Simulation summary

We ran rev-vdW-DF2 on CH3 over a complete fcc-hollow H adlayer on Ru(0001) (coverage 0.99 per nm², reacted: CH4 (with H from the surface, unbound)) (remark: not checked against measurements; other products may be lower) and found that its reactive adsorption energy from the gas (negative if exothermic) is -2.10 eV.
When InMe3 adsorbed on bare wurtzite ZnO(10-10) (coverage 0.75 per nm², reacted: split into InC2H6 (on O) and CH3 (on Zn), 1 In-C bond opened) is calculated with ωB97M-V//r2SCAN+rVV10 (remark: not checked against measurements; other products may be lower), the reactive adsorption energy from the gas (negative if exothermic) is -1.99 eV.
We ran r2SCAN+rVV10 on acetic acid adsorbed on bare rutile TiO2(110) (coverage 0.87 per nm², reacted: split into C2H3O2 (on Ti) and H (on O), 1 O-H bond opened) (remark: depends on the slab's thickness; other products may be lower) and found that its reactive adsorption energy from the gas (negative if exothermic) is -2.32 eV.
We ran rev-vdW-DF2 on PH3 on Ta-ended bare θ-TaN(0001) (coverage 1.12 per nm², reacted: split into PH (on Ta) and 2 × H (on Ta), 2 P-H bonds opened) (remark: the same calculation in r2SCAN+rVV10 missed its lab check; the surface is metastable, as it has a lower form; other products may be lower) and found that its reactive adsorption energy from the gas (negative if exothermic) is -5.27 eV.
When the SiH4/β-Mo2N(001) adsorption system, bare surface (coverage 0.69 per nm², reacted: split into SiH (on Mo) and 3 × H (on Mo), 3 Si-H bonds opened) is calculated with RPBE (remark: the same calculation in r2SCAN+rVV10 missed its lab check; the surface is metastable, as it has a lower form; other products may be lower), the reactive adsorption energy from the gas (negative if exothermic) is -2.07 eV.
When F2 on hydroxyl-covered monoclinic HfO2 (-111) with μ1-OH, bridging OH and H2O densities of 2.3, 2.3 and 2.3 nm⁻², respectively (coverage 0.76 per nm², reacted: split into 2 × F (on Hf), 1 F-F bond opened) is calculated with r2SCAN+rVV10 (remark: not checked against measurements; other products may be lower), the reactive adsorption energy from the gas (negative if exothermic) is -4.03 eV.
We ran ωB97M-V//r2SCAN+rVV10 on TiCl4 adsorbed on bare rutile-phase SnO2(110) (coverage 0.78 per nm², reacted: split into TiCl3 (on O and Sn) and Cl (on Sn), 1 Ti-Cl bond opened) (remark: not checked against measurements; depends on the slab's thickness; other products may be lower) and found that its reactive adsorption energy from the gas (negative if exothermic) is -3.98 eV.
When HBr adsorption on clean Ia-3 Y2O3(111) (coverage 0.52 per nm², reacted: split into Br (on Y) and H (on O), 1 Br-H bond opened) is calculated with RPBE-D3//r2SCAN+rVV10 (remark: not checked against measurements; other products may be lower), the reactive adsorption energy from the gas (negative if exothermic) is -3.20 eV.